Compound	Space group	Case	Theory	Result	observed
HfZrNi4	F-43m	-	r²SCAN	N(E) within ~0.2 eV of EF 0.740 states/eV per atom	-
omega-Fe	-	-	r2SCAN+SOC	N(E) within ~0.2 eV of EF 0.669 states/eV per atom; largest on-site spin moment 2.886 μB; maximum on-site orbital magnetic moment (absolute value) 0.055 μB	Fe (fcc, Fm-3m): ordered moment 0.7 μB (for Fe, metastable fcc phase)
CuNiIrBa	R3m, No. 160	biaxial ε∥ = +1.6%, (0001) plane	LDA	N(E) within ~0.2 eV of EF 0.818 states/eV per atom; mean magnitude of the group velocity on the Fermi surface 2.121 10⁵ m/s; ΔE vs. the undeformed cell 10.10 meV/atom; direction-averaged in-plane stress σip (positive for tension) 5.035 GPa	-
TiWN	P2/m, No. 10	-	HISS	N(E) within ~0.2 eV of EF 0.350 states/eV per atom	-
L12 Pt3Mn	-	biaxial ε∥ = -1.6%, (110) plane	HLE17	N(E) within ~0.2 eV of EF 0.837 states/eV per atom; mean magnitude of the group velocity on the Fermi surface 4.196 10⁵ m/s; spin polarisation of the electronic states near the Fermi level -10.03 %; largest on-site spin moment 4.290 μB	unstrained Pt3Mn (Cu3Au type, Pm-3m): ordered moment 3.6 μB (for Mn, 77 K, atomically ordered)
CdAgCa2	P4/mmm, No. 123	keeping the Ca2AgIn lattice	HSEsol	N(E) within ~0.2 eV of EF 0.658 states/eV per atom; mean magnitude of the group velocity on the Fermi surface 6.181 10⁵ m/s	-
Ag3Zr2	I4/mmm, No. 139	-	rev-vdW-DF2	N(E) within ~0.2 eV of EF 1.035 states/eV per atom	-
Mn2Ni3Co	P3m1, No. 156	-	TASK	N(E) within ~0.2 eV of EF 1.092 states/eV per atom; spin polarisation of the electronic states near the Fermi level -74.42 %; largest on-site spin moment 3.580 μB	-
Nb3VC2N2	Pmm2	-	HSE12+SOC	N(E) within ~0.2 eV of EF 0.347 states/eV per atom	-
L12 NbRu3	Pm-3m	-2.4% biaxial strain in the (111) plane, other dimensions held	r²SCAN	N(E) within ~0.2 eV of EF 0.965 states/eV per atom; mean magnitude of the group velocity on the Fermi surface 5.452 10⁵ m/s; ΔE vs. the undeformed cell 39.43 meV/atom; direction-averaged in-plane stress σip (positive for tension) -19.39 GPa	-
CuPtTiMg	F-43m, No. 216	keeping the MgTiPtPd lattice	SOGGA11	N(E) within ~0.2 eV of EF 0.849 states/eV per atom; mean magnitude of the group velocity on the Fermi surface 3.030 10⁵ m/s	-
NbTaHfC2	Imm2, No. 44	biaxial ε∥ = +2%, (001) plane	HSE06	N(E) within ~0.2 eV of EF 0.259 states/eV per atom; ΔE vs. the undeformed cell 18.61 meV/atom; direction-averaged in-plane stress σip (positive for tension) 10.15 GPa	-